Calculated properties

Task: estimate the DFT (r2SCAN) result for tetragonal ScRuCu2 (P4/mmm, no. 123) (remark: metallic, and in good metals electrons carry most of the heat).
Answer: Pugh's ratio B/G 2.90, longitudinal wave speed c_L 5.18 km s⁻¹, v_t 2.52 km s⁻¹, average speed of sound 2.83 km s⁻¹, T_Debye 350 K and minimum lattice thermal conductivity 0.98 W/mK

Q: What does DFT (r2SCAN) give for monoclinic Sr2PtIrO6 (C2/m, no. 12)?
A: The volume is 13.6 A^3/atom.

Task: estimate the DFT (r2SCAN) result for tetragonal MgInSn (I4mm, no. 107).
Answer: Sn 5p orbital occupancy per atom 2.8 and E_F-referenced center of mass of the occupied Sn 5p partial DOS -3.04 eV

Q: What does DFT (r2SCAN) give for triclinic CsIn(HPO4)2 (P-1, no. 2)?
A: The elastic modulus c45 is -2.3 GPa, the elastic modulus c46 is 1.5 GPa and the elastic modulus c56 is 4.9 GPa.